HfO₂ (polar orthorhombic, No. 29) doped with Y and W on 6.25% and 3.12% of the cation sites respectively, zero external stress, one Hf₂₉Y₂WO₆₄ SQS supercell, one domain, index 1 for the long axis and 3 for the polar axis, pointing along P relative to fluorite by r²SCAN (remark: not checked against measurements) => piezoelectric coefficient e33 -1.36 C m⁻², piezoelectric coefficient e31 -2.07 C m⁻², piezoelectric coefficient e32 -1.55 C m⁻², piezoelectric coefficient e15 -0.31 C m⁻², piezoelectric coefficient e24 0.63 C m⁻²
ordered Hf₀.₅Zr₀.₅O₂ [Pc], complex formed by a H interstitial defect and Hf-site Ti, polar orthorhombic phase, Hf and Zr in alternate (001) planes, charge 0, spin 1/2, about C1 symmetry, nucleus: Ti with 7 O at 2.08 to 2.36 Å and 1 H at 2.30 Å, part of the defect and with the most spin by DD-PBE0 on HSE06 geometries => net unpaired spin inside the atomic Voronoi polyhedron 0.896 electrons
Pb2ZrTiO6 [R3m], Ru on Zr's site by r²SCAN => shortest Ru–O bond length, q = -2 2.09 Å, magnitude of the Ru displacement from its lattice site for defect charge -2 0.21 Å, shortest Ru–O bond length, q = -4 2.10 Å, magnitude of the Ru displacement from its lattice site for defect charge -4 0.74 Å
one Sc adatom on free-standing graphene with an alternating N,O rim-substituted divacancy (4 substituted sites), at the transition state for crossing the sheet by r²SCAN+rVV10 (remark: the spin state depends on the k-mesh) => atomic moment of scandium by Hirshfeld analysis 0.65 Bohr magnetons, net magnetic moment (spin) 1 Bohr magnetons